DFT results

DFT (PBEsol) gives PtAl3 (R-3m) a density of electronic states g(E) within roughly 0.2 eV on either side of the Fermi level of 0.293 states/eV per atom and an average Fermi velocity of 7.069 10⁵ m/s.